Crystal  Symmetry  System  Functional  Remark  Result
Pd2Ge  P63/mmc  at 5 GPa  DFT-PBEsol  -  (V − V_0)/V_0 -2.596 %
Sc3In2N5  Immm  -  DFT-r2SCAN  -  hole eff. mass (directional harmonic avg.) 0.463 m0
cubic In3GaP4  #215  -  WC  -  V/N 24.5 A^3/atom
MoS2 (molybdenum disulfide)  -  atomically thin sheet, +1.6% biaxial strain in its plane  HSE06@PBE  -  ionisation energy 6.08 eV
tetragonal HfSnO4  #141  -  PET-OMat-S (machine-learned potential)  -  V/N 13.2 A^3/atom
trigonal GaAlNP  #156  -  PET-MAD-S 1.6 (machine-learned potential)  -  minimum optical phonon frequency ω_min at the Γ point (imaginary modes negative) 146.2 cm-1
rock-salt GaN  Fm-3m  at 10 GPa  DFT-PBE  doubtful: it includes the strain energy of another functional's geometry  enthalpy with the P63/mmc phase taken as zero 133.8 meV per atom
trigonal TaV5C4Si2  #164  -  PET-OMat-S (machine-learned potential)  -  V/N 11.0 A^3/atom
ZrSi5C3Ge3  Pm  at 4 GPa  DFT-PBEsol  -  V/N 14.8 A^3/atom
InGa3Al2N6  P3m1  +2.4% biaxial strain in the (0001) plane  DFT-PBE  -  (0001) out-of-plane strain -1.239 %
trigonal CaMn2Sb2  #164  -  DFT-r2SCAN  -  V/N 26.4 A^3/atom
hexagonal Zr3Fe4Sb2  #189  -  MACE-MPA-0 (machine-learned potential)  -  E_f -0.34 eV per atom
trigonal TaWSe3Te  #156  +2% uniaxial strain along [1-100]  rev-vdW-DF2  -  length of lattice vector a 3.473 Å; length of lattice vector c 13.26 Å; calculated density 8.860 g/cm³; mean NN distance 2.609 Å; d_min(Se–first shell) 2.570 Å; longest Se bond length in the first coordination shell 2.599 Å
PbCd4SeTe4  R3m  -  DFT-PBEsol  -  E_f -0.34 eV per atom
trigonal Al3P2As  #156  -  DFT (LDA)  -  computed E_gap 1.21 eV
tetragonal SiZrN2  #123  -  PET-OMAD-S (machine-learned potential)  -  E_f -0.77 eV per atom